DFT results

trigonal TiVSnC (titanium vanadium tin carbide) (No. 164) | r2SCAN+rVV10 | mass per unit volume: 6.79 g cm⁻³ | energy above the convex hull of competing phases: 11 meV/atom | cohesive energy of the solid: 5.88 eV per atom | density of states at the Fermi level: 0.45 per eV per atom
tetragonal AsCuGeTi (No. 129) | r2SCAN | mass per unit volume: 7.10 g cm⁻³ | energy above the convex hull of competing phases: 68 meV/atom | cohesive energy of the solid: 4.28 eV per atom | density of states at the Fermi level: 0.21 per eV per atom
triclinic MgO3Si (No. 2) | r2SCAN | mass per unit volume: 3.21 g cm⁻³ | energy above the convex hull of competing phases: 109 meV/atom | cohesive energy of the solid: 5.93 eV per atom [experimental value: MgO3Si (enstatite, Pbca): density = 3.21 g/cm³ (specific gravity)]
orthorhombic SrLu2S4 (strontium lutetium sulfide) (No. 62) | r2SCAN | mass per unit volume: 5.72 g cm⁻³ | energy above the convex hull of competing phases: -49 meV/atom | cohesive energy of the solid: 5.60 eV per atom [experimental value: density = 5.84 g/cm³ (CaFe2O4 type, X-ray density)]